First-principles data

Q: What does r²SCAN give for TlW in contact with ZrO2 (remark: a learned potential made the glass; this method failed a lab check: effective work function on HfO₂)?
A: The effective work function (EWF) is 4.078 eV.

Task: estimate the r2SCAN+rVV10 result for Pnnm CrB4(101) on Pm-3m ErMg(110).
Answer: work of separation 3.21 J/m2, smallest cross-interface atomic separation 2.36 Å and contact potential difference Φ(film) − Φ(substrate) 1.52 eV

Task: estimate the r2SCAN+rVV10 result for the Ni(111)/HfGeO4(001) (scheelite structure) interface.
Answer: interface spacing 1.92 Å

Task: estimate the r²SCAN result for amorphous Sc2Si2O7 on 4H-SiC (remark: a learned potential made the glass).
Answer: mass density of the insulator 2.704 g/cc and optical dielectric constant of the insulator 2.813

Task: estimate the HSE result for the AgInSe2(101) (I-42d)/CdSnAs2(101) (I-42d) heterojunction, fit 2 (remark: this method missed its lab check).
Answer: VBM of the film relative to the substrate -0.99 eV and CBM of the film relative to the substrate -0.29 eV

Q: What does r2SCAN+rVV10 give for the AlGaN2(100) (Pmc2_1) [wurtzite (11-20)]/WS2(0001) (P6_3/mmc) interface?
A: The work of separation is 0.36 J/m2, the smallest cross-interface atomic separation is 2.98 Å and the interfacial dipole shift is 0.25 eV.

Task: estimate the r²SCAN result for Ta2AlC on top of AlGaAs2(110).
Answer: interface energy 0.62 J/m2

Task: estimate the r2SCAN+rVV10 result for the ZrTe2(0001) (P-3m1)/Ca4P2O(101) (I4/mmm) interface (remark: this method failed a lab check: work of separation).
Answer: work of separation 0.67 J/m2

Task: estimate the r2SCAN+rVV10 result for the GeO2(10-10) (P3_121)/WSe2(0001) (P6_3/mmc) interface.
Answer: work of separation 0.26 J/m2, smallest cross-interface atomic separation 3.06 Å and interfacial dipole shift 0.31 eV

Q: What does r2SCAN+rVV10 with HSE06 band edges give for the Sr2GeSe4(100) (Ama2)/CaF2(110) (Fm-3m) heterojunction?
A: The VBM of the film relative to the substrate is 4.49 eV and the CBM of the film relative to the substrate is -2.37 eV.

Q: What does r2SCAN+rVV10 give for the TaN(100) (Fm-3m)/BPO4(100) (I-4) interface?
A: The smallest cross-interface atomic separation is 2.04 Å and the interfacial dipole shift is -1.98 eV.

Q: What does r²SCAN give for Ni3Ge on top of AlGaN2(0001)?
A: The interface energy is 1.78 J/m2.

Task: estimate the r2SCAN+rVV10 with HSE06 band edges result for the MoSe2(0001) (P6_3/mmc)/Sm2O2Te(101) (I4/mmm) heterojunction (remark: 4f levels left out).
Answer: VBM of the film relative to the substrate -0.96 eV and CBM of the film relative to the substrate -1.59 eV

Task: estimate the HSE06 + SOC result for the junction between Si1−xGex (x = 0.90625) and Si on Si0.46875Ge0.53125(110).
Answer: CBM of the second layer relative to the first layer -0.440 eV, VBM of the first layer relative to the second layer 0.706 eV, calculated energy gap of the first layer 0.699 eV and calculated energy gap of the second layer 0.965 eV

Task: estimate the r2SCAN+rVV10 result for the ZrMo2(110) (Fd-3m)/Ca2Si(011) (Pnma) interface.
Answer: smallest cross-interface atomic separation 2.63 Å and interfacial dipole shift 1.91 eV

Q: What does r2SCAN+rVV10 give for the CdS(100) (F-43m)/CuI(100) (F-43m) heterojunction, fit 2 (remark: not checked against measurements)?
A: The VBM of the film relative to the substrate is -2.04 eV and the CBM of the film relative to the substrate is -2.06 eV.

Q: What does r²SCAN give for LuTi in contact with Al2O3 (remark: a learned potential made the glass)?
A: The work function of the separated electrode is 3.007 eV and the unrelaxed work of adhesion is 3.943 J/m2.

Q: What does r²SCAN give for Hf5Si3 on Si(111), with segregated Sn?
A: The interface energy is 1.17 J/m2.

Q: What does r2SCAN+rVV10 with HSE06 band edges give for Al(110) (Fm-3m)/GaN(110) (F-43m) (remark: this method failed a lab check: a barrier's change between two metals on one substrate)?
A: The n-type Schottky barrier is 0.70 eV and the p-type Schottky barrier is 2.30 eV.
Measurements on Al on GaN find a Schottky barrier for electrons of 0.8 eV (chemically cleaned, air-exposed surface, SXPS) and a Schottky barrier for holes of 2.5 eV (p-type, chemically cleaned, air-exposed, SXPS).

Task: estimate the r2SCAN+rVV10 with HSE06 band edges result for the ScTaO4(110) (P2/c)/PbS(110) (Fm-3m) heterojunction.
Answer: VBM of the film relative to the substrate -3.44 eV

Q: What does r2SCAN+rVV10 with HSE06 band edges give for CdI2/MoS2 bilayer?
A: The CBM of the top layer relative to the bottom layer is 0.597 eV.

Q: What does r2SCAN with HSE06 band edges give for Sb on top of ZnSe(001) (remark: this method failed a lab check: a barrier's change between two contacts on one III–V crystal; this method failed a lab check: a barrier's change between two nitrides or other such compounds on Si or Ge)?
A: The n-type Schottky barrier is 1.32 eV and the p-type Schottky barrier is 0.97 eV.
In the lab, Sb on ZnSe shows a Schottky barrier for electrons of 1.34 eV (300 K, n-type, highest reported value).

Task: estimate the r2SCAN+rVV10 result for the MgF2(101) (P4_2/mnm)/Sr2Ge(100) (Pnma) interface.
Answer: work of separation 0.55 J/m2, smallest cross-interface atomic separation 2.46 Å and interfacial dipole shift 0.24 eV

Q: What does dielectric-dependent PBE0 give for the Al0.8La0.2O1.5/Ge interface (remark: a learned potential made the glass; this method failed its lab check)?
A: The calculated Eg,ins is 6.725 eV.